Calculations on gaseous CO2 (name: carbon dioxide) with ωB97M-V//ωB97X-D3(BJ) yield a vertical ionization energy of 13.79 eV and an adiabatic ionization energy of 13.68 eV.
With B2GP-PLYP-D3(BJ)//ωB97X-D3(BJ), we obtain for gaseous AlMe(Me-amd) (name: (N,N'-dimethylacetamidinato)(methyl)aluminium) (remark: not checked against measurements) a vertical ionization energy of 5.93 eV, an adiabatic ionization energy of 4.86 eV, a vertical electron affinity of -0.02 eV, an adiabatic electron affinity of 0.30 eV and an anion vertical detachment energy of 0.66 eV.
Calculations on gaseous YCl3 (name: yttrium trichloride) with r²SCAN-D4//ωB97X-D3(BJ) (remark: not checked against measurements) yield a vertical ionization energy of 10.68 eV, an adiabatic ionization energy of 10.32 eV, a vertical electron affinity of 1.50 eV, an adiabatic electron affinity of 1.59 eV and an anion vertical detachment energy of 1.72 eV.
With PBE0-D3(BJ)//ωB97X-D3(BJ), we obtain for gaseous WOS2 (name: oxodisulfidotungsten) (remark: not checked against measurements) a vertical ionization energy of 9.30 eV, an adiabatic ionization energy (the cation is rearranged) of 9.16 eV, a vertical electron affinity of 3.36 eV, an adiabatic electron affinity of 3.66 eV and an anion vertical detachment energy of 4.34 eV.
Calculations on gaseous InMe(iBu) (name: isobutyl(methyl)indium) with CCSD(T)//ωB97X-D3(BJ) (remark: not checked against measurements) yield a vertical ionization energy of 6.49 eV, an adiabatic ionization energy of 5.58 eV, a vertical electron affinity of 0.84 eV, an adiabatic electron affinity of 1.39 eV and an anion vertical detachment energy of 1.62 eV.
With PBE0-D3(BJ)//ωB97X-D3(BJ), we obtain for gaseous GaF3(OMe2) (name: (dimethyl ether)trifluorogallium) (remark: not checked against measurements) a vertical ionization energy of 11.98 eV, an adiabatic ionization energy (the cation is in loosely held pieces) of 10.45 eV, an adiabatic electron affinity (the anion is in loosely held pieces) of 0.92 eV and an anion vertical detachment energy (the anion is in loosely held pieces) of 3.53 eV.
With B2GP-PLYP-D3(BJ)//ωB97X-D3(BJ), we obtain for gaseous SiH3Et (name: ethylsilane) (remark: not checked against measurements) a vertical ionization energy of 10.84 eV and an adiabatic ionization energy of 9.69 eV.
Calculations on gaseous BeF (name: beryllium monofluoride) with r²SCAN-D4//ωB97X-D3(BJ) (remark: not checked against measurements) yield a vertical ionization energy of 9.20 eV, an adiabatic ionization energy of 9.16 eV, a vertical electron affinity of 0.85 eV, an adiabatic electron affinity of 0.88 eV and an anion vertical detachment energy of 0.91 eV.
With r²SCAN-D4//ωB97X-D3(BJ), we obtain for gaseous ScCl2Br (name: bromodichloroscandium) (remark: not checked against measurements) a vertical ionization energy of 10.53 eV, an adiabatic ionization energy of 10.25 eV, a vertical electron affinity of 1.67 eV, an adiabatic electron affinity of 1.89 eV and an anion vertical detachment energy of 2.13 eV.
Calculations on gaseous AlMe(OSiH3) (name: methyl(siloxo)aluminium) with B2GP-PLYP-D3(BJ)//ωB97X-D3(BJ) (remark: not checked against measurements) yield a vertical ionization energy of 7.44 eV, an adiabatic ionization energy of 6.49 eV, a vertical electron affinity of 0.86 eV, an adiabatic electron affinity of 1.16 eV and an anion vertical detachment energy of 1.54 eV.
With B2GP-PLYP-D3(BJ)//ωB97X-D3(BJ), we obtain for gaseous Nb(SiH3)F4 (name: tetrafluoro(silyl)niobium) (remark: not checked against measurements) a vertical ionization energy of 10.29 eV, an adiabatic ionization energy (the cation is rearranged) of 7.85 eV, a vertical electron affinity of 1.19 eV, an adiabatic electron affinity of 2.05 eV and an anion vertical detachment energy of 2.66 eV.
Calculations on gaseous In(NEtMe)3 (name: tris(ethylmethylamido)indium) with r²SCAN-D4//ωB97X-D3(BJ) (remark: not checked against measurements) yield a vertical ionization energy of 6.57 eV, an adiabatic ionization energy of 6.48 eV, an adiabatic electron affinity of 1.05 eV and an anion vertical detachment energy of 1.56 eV.